InAlBi$_{2}$ in I-42d, No. 122
functional: the RPA on formation and cohesion (on r²SCAN's orbitals)
remark: from fcc In
RPA energy of formation ΔE$_{f}$: -0.02 eV atom⁻¹

Sr$_{2}$MgP$_{2}$ in Cmc2$_{1}$, No. 36
functional: r2SCAN meta-GGA
formation energy: -1.2 eV atom⁻¹

(131) FeCo$_{6}$Al$_{5}$ surface in Cmmm, No. 65
functional: r2SCAN meta-GGA
specific surface energy: 2.5 J/m²

(210) PdSn surface in Pnma, No. 62
functional: r2SCAN meta-GGA
workfunction: 4.5 eV

(110) FeSe$_{2}$ surface in Pa-3, No. 205, spin-restricted
functional: r2SCAN meta-GGA
specific surface energy: 1.2 J/m²

Al31Si16SbTe16 in P2
functional: HSEsol
magnetic moment: 0.0 μB per atom

Mn$_{6}$BP in C2, No. 5
functional: r2SCAN meta-GGA
theoretical density: 6.65 g/cm³
energy above the convex hull of competing phases: 69 meV per atom
cohesive energy (E$_{coh}$): 3.87 eV atom⁻¹
DOS at the Fermi level: 0.54 per eV per atom

(211) gamma-Cu$_{5}$Zn$_{8}$ surface
functional: r2SCAN meta-GGA
specific surface energy: 1.5 J/m²

(10-11) InZr$_{3}$N$_{2}$ surface in P6$_{3}$/mmc, No. 194
functional: r2SCAN meta-GGA
specific surface energy: 1.7 J/m²

InGa2N3 in Cmc21
functional: HSE06 hybrid DFT
magnetic moment: 0.0 μB per atom

(010) BeAl$_{2}$SiN$_{4}$ surface in Pmn2$_{1}$, No. 31
functional: r2SCAN meta-GGA
specific surface energy: 2.4 J/m²

Ba$_{2}$CuScO$_{4}$ in P4/mmm, No. 123
functional: r²SCAN+rVV10
bulk elastic modulus: 101 GPa

(150) Ti$_{2}$ZnN surface in Cmcm, No. 63
functional: r²SCAN+rVV10
workfunction: 3.8 eV

tetragonal SrHfO3 in I4/mcm
functional: r²SCAN+rVV10
formation energy: -3.7 eV atom⁻¹
experiment: SrHfO3 (monoclinic): formation enthalpy = -1827 kJ/mol

B2 ScCd in Pm-3m, No. 221, spin-restricted
functional: r2SCAN meta-GGA
theoretical density: 5.99 g/cm³
cohesive energy (E$_{coh}$): 2.87 eV atom⁻¹
DOS at the Fermi level: 0.804 per eV per atom

(101) Zn$_{3}$SeS$_{2}$ surface in Cc, No. 9
functional: r2SCAN meta-GGA
specific surface energy: 0.5 J/m²

Ti$_{2}$SnO$_{6}$ in P-31m, No. 162
functional: HSE06 hybrid DFT
formation energy: -2.6 eV atom⁻¹

Tl4SiS4 in Cc
functional: r2SCAN meta-GGA
magnetic moment: 0.0 μB per atom

(111) Nb$_{3}$Mo surface in Fm-3m, No. 225
functional: r2SCAN meta-GGA
specific surface energy: 2.7 J/m²

Ti3C2As in P63/mmc, (10-12) surface
functional: r2SCAN meta-GGA
specific surface energy: 1.9 J/m²

UNiSi in Pnma, No. 62, hydrogen interstitial defect ($\mathrm{H_{i}}$)
functional: r2SCAN meta-GGA
binding energy of an extra hydrogen atom to the host lattice: -0.28 eV
ΔV on adding one H atom: 10.1 Å^3
change in total magnetic moment of the cell on adding one H atom: 0.08 μ_B

IrSbTe in P2$_{1}$3, No. 198
functional: r²SCAN+rVV10
surface energy of the most stable (001) termination: 0.961 J/m²

Mg2ZnS3 in Fdd2
functional: r2SCAN meta-GGA
electron DOS mass: 0.26 m0
hole DOS mass: 3.90 m0
smallest vertical gap to the next band up among states near the conduction band edge: 0.40 eV
smallest principal value of the conduction-band effective mass tensor: 0.26 m0
m*$_{e}$ along the heaviest axis: 0.27 m0
energy of the lowest opposite-spin conduction state above the conduction band minimum: 0.00 eV

(010) Hf$_{3}$BN$_{2}$ surface in Immm, No. 71
functional: r2SCAN meta-GGA
remark: on (010), next to B and Hf, at a higher saddle than the lowest, with the bond at 1.30 Å
r2SCAN transition-state energy for N$_{2}$ dissociation: 0.919 eV